Calculated properties

wurtzite InN, Ga at the In position, uncharged defects at 1E20/cm3, 300 K, relaxation-time approx.; HSE06 (partly with r2SCAN force constants) + T-matrix and Boltzmann transport (remark: the same calculation in r2SCAN missed its lab check); phonon frequency (below which 50% of the heat is carried) 1.9 THz; phonon mean free path (below which 50% of the heat is carried) 420 nm
monoclinic HfO2 [P21/c], H interstitial, charge state +1, free-carrier scattering neglected, defect concentration 1 × 10²⁰ cm⁻³, T = 300 K, RTA; r2SCAN + T-matrix and Boltzmann transport (remark: this method missed its lab check on dopants that give free carriers; the defect's scattering is probably a little low; the host's anharmonic force constants fit less well than usual); phonon frequency (below which 50% of the heat is carried) 2.3 THz; phonon mean free path (below which 50% of the heat is carried) 42 nm
zincblende AlSb, Ge at the Al position, charge state +1, free-carrier scattering neglected, defect concentration 1 × 10²⁰ cm⁻³, T = 300 K, RTA; HSE06 (partly with r2SCAN force constants) + T-matrix and Boltzmann transport (remark: the same calculation in r2SCAN missed its lab check on dopants that give free carriers; the defect's scattering is probably a little low); phonon frequency (below which 50% of the heat is carried) 1.6 THz; phonon mean free path (below which 50% of the heat is carried) 250 nm
zincblende GeSi, Al interstitial, single-mode RTA at T = 300 K, ordered approximant, net defect charge +1 e, 1×10²⁶ defects/m³, e-ph scattering omitted; PBEsol (partly with r2SCAN force constants) + T-matrix and Boltzmann transport (remark: the same calculation in r2SCAN missed its lab check on dopants that give free carriers; from a small supercell, whose images affect the defect strongly; the real, disordered material conducts heat much less well); phonon frequency (below which 50% of the heat is carried) 1.5 THz; phonon mean free path (below which 50% of the heat is carried) 1100 nm